Simulation summary

NiAl2, (100) thin film, about 8 Å thick ({100} on the underlying tetragonal axes), with In for the outermost Al by HSE06 -> workfunction 4.35 eV
CrIrNi, (010) film, about 8 Å thick (on the ordered crystal's own axes), with W for the outermost Cr by HSE06 -> workfunction 5.35 eV
NiS2 (nickel disulphide), substitutional Ir impurity at the Ni site in a sheet, 1 in 8 by r2SCAN+rVV10 -> workfunction 5.40 eV
Sc3Zn2In in P4/mmm, No. 123, (1 0 1) facet, 9.5 Å film by LDA -> workfunction 3.80 eV
MgSc2B6, (10-10) thin film, about 14 Å thick ({11-20} on the underlying hexagonal axes), with Zr for the outermost Sc by PBEsol -> workfunction 3.91 eV
TiIr2 in Cmmm, (010) surface, 11.8 Å film by r2SCAN -> workfunction 5.05 eV
Y5Ru4Ni in P4/mmm, No. 123, (1 1 0) facet, 4.8 Å film by PBEsol -> workfunction 3.07 eV
HfPdNiAl in P6_3mc, No. 186, (11-20) facet, 10.4 Å film by PBEsol -> workfunction 4.49 eV
Bi5SbS3Te6, neutral Bi on the S site (site 2 of 3) in a sheet, 30-atom cell by HSE06 (remark: doubtful: a missing or small moment may come from starting with too little spin, or none) -> workfunction 5.54 eV
Mg2Au2Ag in P4/mbm, No. 127, (1 0 0) facet, 11.2 Å film by HSE06 -> workfunction 3.88 eV
Ti2Ta2Ru3Cu in R3m, (11-20) surface, 10.9 Å film by HSE06 -> workfunction 4.59 eV
TaWSi4 in P4/mmm, No. 123, (1 0 1) facet, 12.0 Å film by r2SCAN -> workfunction 5.05 eV
LaAu2GaSn in P4/nmm, No. 129, (1 0 0) facet, 9.1 Å film by optB88-vdW -> workfunction 3.97 eV
In2Se (diindium selenide), (001) thin film, about 9 Å thick, with Tl for the outermost In by r2SCAN -> workfunction 3.20 eV
ZrPd5Ag2 in I4/mmm, (100) surface, 8.1 Å film by PBEsol -> workfunction 4.66 eV
Fe2IrAl3 in P4/mmm, No. 123, (1 1 0) facet, 6.2 Å film by HSE06 (remark: doubtful) -> workfunction 4.78 eV